Simulation summary

## HfO₂ (hafnium oxide), primary knock-on hafnium atom, monoclinic baddeleyite, a < b < c, β = 99°, bonded to 7 O, 192-atom supercell at 0 K, recoil along [-0.66 0.46 -1], 10° from pointing at a bonded neighbour, impact parameter 0.4 Å to the O atom 2.2 Å ahead
r2SCAN molecular dynamics results
peak kinetic energy of the most energetic secondary recoil for a primary recoil of 11.9 eV: 1.2 eV
peak kinetic energy of the most energetic secondary recoil for a primary recoil of 17.2 eV: 2.1 eV
peak kinetic energy of the most energetic secondary recoil for a primary recoil of 20.6 eV: 2.7 eV
peak kinetic energy of the most energetic secondary recoil for a primary recoil of 24.8 eV: 3.5 eV
peak kinetic energy of the most energetic secondary recoil for a primary recoil of 29.7 eV: 4.5 eV
peak kinetic energy of the most energetic secondary recoil for a primary recoil of 35.7 eV: 5.8 eV

## InGaZnO₄ (IGZO), primary knock-on oxygen atom, layered, Ga/Zn-ordered structure, axes b < a < c, bonded to 2 Ga and 2 Zn, 182-atom cell at 0 K, kicked about 3° off the line of one of its bonds, towards that neighbour, 3° from pointing at a bonded neighbour, 82° from the c axis, on a line that passes 0.1 Å from the Ga atom 1.9 Å ahead
r2SCAN molecular dynamics results
remark: may be off, as a trajectory didn't conserve energy well
peak kinetic energy of the most energetic secondary recoil for a primary recoil of 32.6 eV: 16.4 eV
peak kinetic energy of the most energetic secondary recoil for a primary recoil of 35.7 eV: 18.2 eV